Calculated properties

formula & space group & method & unscreened free-electron (Drude) plasma energy [eV] & lowest bare plasma energy over all polarisations [eV] & energy of the lowest plasmon mode [eV] & absorptance averaged over the solar spectrum in the opaque limit [%] & luminous transmittance T$_{lum}$ for a 10 nm thin film [%] & hyperbolic bandwidth [eV] \\
\hline
MoNbC & No. 43 & r²SCAN & 4.11 & 3.47 & 23.22 & 41 & 19 & 0.00 \\